DFT results

| formula | space group | functional | V/N [Å3/atom] |
|---|---|---|---|
| AuCu2Zn | I4/mmm | DFT-PBEsol | 13.3 |
| AlFe6Si5 | Immm | DFT-PBEsol | 10.5 |